Calculated properties

When the band of the bend of OH bonded to Si (mixed with the Si-O stretch of OH bonded to Si; motion of the slab's own bonds; the lower in wavenumber of 2 such; one mode per cell) at the reacting site before the step O-SiMe3* + Al2Me6 → O-Al2Me5* + SiMe4 (earlier: SiMe3(NMe2) binds at O-H and loses NMe2 as HNMe2) on α-cristobalite SiO2(101) with 4.9 single silanols per nm² (1.6 nm² cell) is calculated with DFT (PBEsol) (remark: such values missed their lab check in r2SCAN+rVV10), the harmonic frequency ω is 875 cm⁻¹.

We ran r2SCAN+rVV10 on the band of the Si-H stretch of SiH bonded to Ge and two Si (one mode per cell) at the reacting site after the step SiH3Cl(g) → SiH2Cl* + H* (at the two atoms of one dimer (bare Si and bare Ge)) on clean Si(001)-(2×1) surface (2.4 nm² cell) (remark: the product may have lower forms) and found that its harmonic frequency ω is 2163 cm⁻¹, its Morse-corrected vibrational frequency is 2082 cm⁻¹ and its ν̃_harm with H replaced by ²H is 1556 cm⁻¹.

We ran RPBE at r2SCAN's lattice on a Si–H defect pair (Si_{Sb}–H_{i}) in gallium antimonide (charge 0, C3v symmetry, local vibrational mode: the 3rd highest of 4, 2-fold degenerate) and found that its vibrational wavenumber in the harmonic approximation using a cell with 64 sites and a single k point is 357 cm⁻¹.

We ran r2SCAN meta-GGA on a P–P defect pair (P_{Te}–P_{Te}) in cadmium telluride (charge +1, C2v symmetry, local vibrational mode: the 5th highest of 5, shared by the defect's P and P) and found that its harmonic frequency ω is 199 cm⁻¹.

When interstitial O next to interstitial O in HfZrO4 (Pc) (polar orthorhombic phase, Hf and Zr in alternate (001) planes, charge +2, at a 3-fold site of O, C1 symmetry, local vibrational mode: the highest of 3, mainly a stretch of O-O) is calculated with PBEsol at r2SCAN's lattice (remark: its lab check passed, but had no case like this; the structure may be metastable in r2SCAN), the vibrational wavenumber in the harmonic approximation using a cell with 96 sites and a single k point is 932 cm⁻¹.

When the band of the rock of CH3 bonded to N (the highest in wavenumber of 3 such; 3 modes per cell) at the reacting site after the step O-H* + Hf(NMe2)4 → O-Hf(NMe2)3* + HNMe2 on (OH + H)/AlN(10-10) at full coverage (one OH atop each surface Al, one H atop each surface N) (0.9 nm² cell) is calculated with rev-vdW-DF2 (remark: the product may have lower forms), the intensity-weighted band center in the harmonic approximation is 1230 cm⁻¹.

When the band of the bend of OH bonded to three Al (the lower in wavenumber of 2 such; 4 modes per cell) at the reacting site before the step O-H* + HfCl4 → O-HfCl3* + HCl on hydroxylated α-Al2O3(1-102) (4.1 terminal OH/nm², 4.1 bridging OH/nm²) (1.2 nm² cell) is calculated with rev-vdW-DF2 (remark: such values missed their lab check in r2SCAN+rVV10), the intensity-weighted band center in the harmonic approximation is 1087 cm⁻¹.

We ran r2SCAN+rVV10 on the band of the scissor of SH2 bonded to Zn (3 modes per cell) at the reacting site after the step S-H* + MoO2Cl2 → S-MoO2Cl* + HCl on zincblende ZnS(110) surface with one H2S adsorbed per surface Zn atom and 1/3 of the molecules dissociated to SH + H (1.2 nm² cell) (remark: the product may have lower forms) and found that its intensity-weighted band center in the harmonic approximation is 1156 cm⁻¹ and its ν̃_harm with H replaced by ²H is 829 cm⁻¹.